rhombohedral yttrium manganese sulfide Y$_{3}$Mn$_{3}$S$_{8}$ (R$\bar{3}$m, #166), neutral S$_{Mn}$ defect (6-fold site), 28-atom simulation cell / r²SCAN (remark: not the ground state) / N(E) within ~0.4 eV of E$_{F}$ 0.157 states/eV per atom / spin polarization near E$_{F}$ 13.10 % / net μ$_{spin}$ per cell 24.85 μB / maximum local spin moment 4.334 μB
Hf6CrPb2 (P-62m) / LDA / N(E) within ~0.4 eV of E$_{F}$ 0.883 states/eV per atom
cubic vanadium rhodium silicide V$_{6}$RhSi (Pm$\bar{3}$, #200), Sn$_{Si}$ defect, on 1 of 4 sublattice sites / optB86b-vdW / N(E) within ~0.4 eV of E$_{F}$ 1.150 states/eV per atom
SrMg4Zn (Pmma) / PBEsol / N(E) within ~0.4 eV of E$_{F}$ 0.497 states/eV per atom